Simulation summary

compound  symmetry  case  method  remark  result
monoclinic ordered In0.5GaAl0.5O3  C2/c  -  PBEsol+D3  doubtful: it includes the strain energy of another functional's geometry  formation enthalpy -2.1 eV per atom
FrZnI3  Cmc21  (110) surface, 14.5 Å film  TASK  -  electron affinity (EA) 1.1 eV
orthorhombic Pd4Au  Immm  (001) surface plane, film thickness 13.9 Å  optPBE-vdW  doubtful: it includes the strain energy of another functional's geometry  surface formation energy 1.8 J/m2
GaAlBAs3  Pm  Si substituting for As (site 6 of 6), 1 in 24  LDA  -  computed largest eigenvalue gap in the neighborhood of the Fermi level 0.409 eV; computed ε(lowest unoccupied) − ε(highest occupied) 0.000 eV
MoCo2Al  Fm-3m  neutral Al-on-Co antisite, 32-atom cell, from the pure elements  GGA-PBEsol  -  formation enthalpy 0.8 eV
triclinic Ge6SiC  P1  -  BEEF-vdW  -  mean density of states in a window of roughly ±0.4 eV centred on EF 0.106 states/eV per atom
trigonal ordered Cd0.5Hg0.5Se  P3m1  -  r²SCAN  -  lattice parameter a 4.357 Å; unit-cell parameter c 21.33 Å
monoclinic NaCu3Hg2Ge2S8  C2  -  r²SCAN  -  atomic volume 21 Å³ per atom
tetragonal Cs2CuAuBr6  I4/mmm  (100) surface plane, film thickness 15.1 Å  HSE  -  electron affinity (EA) 4.9 eV
tetragonal ordered PbS0.5Se0.5  I41/amd  (101) surface plane, film thickness 10.7 Å  r2SCAN+rVV10  -  ionization potential (IP) 4.7 eV
MnAl12  Im-3  Zn substituting for Al, 1 in 24  LDA  -  mean density of states in a window of roughly ±0.4 eV centred on EF 0.318 states/eV per atom
hexagonal BaMgAu  P-62m  -  MACE-MPA-0 (machine-learned potential)  -  atomic volume 30 Å³ per atom